Computed values

* B in place of Ge at the interface of Y3Ge5(0001) on Ge(111), 1.2×10¹⁴ per cm²: HSE06 (remark: the reference site may not be converged; an idealized interface; the same calculation in r2SCAN failed its lab check) segregation energy (from the interior of Ge) -0.46 eV
* interstitial oxygen at the interface of germanium grown on (001)-oriented Si0.25Ge0.75, at a coverage of 0.79 × 10¹⁴ atoms cm⁻²: r2SCAN (remark: the alloy is an ordered stand-in) segregation energy (from the interior of Si0.25Ge0.75) 0.03 eV, segregation energy (from the interior of Ge) -1.87 eV, shift of the band offsets (Ge less Si0.25Ge0.75) -0.01 eV
* Sb in place of Si at the interface of Al(001) on Si(001), 1.69×10¹⁴ per cm²: r2SCAN (remark: the contact is strongly strained; the reference site may not be converged; a lone dopant may differ; an idealized interface; this method failed its lab check) segregation energy (from the interior of Si) -1.27 eV
* substitutional S on the Si site at the type-B NiSi2/Si(111) interface, at a coverage of 1.95 × 10¹⁴ atoms cm⁻²: r2SCAN (remark: a lone dopant may differ; an idealized interface; this method failed its lab check) segregation energy (from the interior of NiSi2) -1.16 eV, shift of the electron barrier (doped less clean) -0.37 eV
* oxygen interstitial defect at the junction of C49-TiSi2(021) with silicon (110), at a coverage of 1.19 × 10¹⁴ atoms cm⁻²: HSE06 (remark: another sort of site lies lower; the contact is strongly strained; an idealized interface; the same calculation in r2SCAN failed its lab check) segregation energy (from the interior of Si) -1.53 eV, segregation energy (from the interior of C49-TiSi2) -3.41 eV, partition energy (inside C49-TiSi2 less inside Si) 1.88 eV
* F interstitial defect at the TiSi2 (C54)(311) / Si(111) interface, at a coverage of 0.43 × 10¹⁴ atoms cm⁻²: r2SCAN (remark: another sort of site lies lower; the contact is strongly strained; an idealized interface; this method failed its lab check) segregation energy (from the interior of Si) -1.36 eV, segregation energy (from the interior of C54-TiSi2) -2.06 eV
* oxygen at an interfacial interstitial position in the NiGe(010)/Ge(001) contact, at a coverage of 1.55 × 10¹⁴ atoms cm⁻²: r2SCAN (remark: another sort of site lies lower; an idealized interface; this method failed its lab check) segregation energy (from the interior of Ge) -0.43 eV, segregation energy (from the interior of NiGe) -1.63 eV, partition energy (inside NiGe less inside Ge) 1.19 eV
* Pt in place of Ni at the interface of NiSi(100) on Si(111), 1.3×10¹⁴ per cm²: r2SCAN (remark: the contact is strongly strained; an idealized interface; this method failed its lab check) segregation energy (from the interior of NiSi) -0.67 eV